When gaseous Zr(C15H27N2)(C7H7) (C15H27N2 has SMILES CC(C)(C)c1nc(C(C)(C)C)c(C(C)(C)C)[n-]1, C7H7 has SMILES C1=CC=C[CH-]C=C1) (from the crystal with space group P21/c, 4 formula units per primitive cell) is calculated with rev-vdW-DF2, the net dipole moment is 2.05 D, the mean Zr-N bond length is 2.455 Å and the mean Zr-C bond length is 2.395 Å.